gaseous Si(nBu)F3⁻, doublet, anion of: butyltrifluorosilane by ωB97X-D3(BJ) (remark: the ion is at best metastable) -> E_ZPE 3.552 eV
an isolated pair of neutral F and Sn atoms, lowest electronic state found, head-on collision, by centre-of-mass energy by scalar-relativistic r2SCAN (remark: not checked against measurements) -> distance of closest approach at 1000 eV 0.483 Å, distance of closest approach at 3000 eV 0.3149 Å
CuAu-ordered Ga₀.₅Al₀.₅As, Rh_Ga center, ordered alloy, chemical potentials referenced to the elemental phases by r2SCAN with HSE06 band edges (remark: not checked against measurements) -> defect formation energy at mid-gap 2.11 eV, most stable charge state with the Fermi level at midgap 0.00 e
wurtzite AlN with B on 4.17% of the cation sites and Y on 4.17% of the cation sites, stress-free, one quasi-random Al44B2Y2N48 cell by LDA (remark: not checked against measurements) -> lattice constant a 3.094 Å, c-axis length 4.944 Å